formula	system	functional	remark	length of the H atom's shortest bond, to W [Å]	Bader charge of the H atom [e]
interstitial H in a stack of orthorhombic Hf0.5Zr0.5O2 between W(001) electrodes	3.0 Å inside the electrode from interface 1, 7.5×10¹³ per cm²	r²SCAN	one site in one model	1.85	-0.59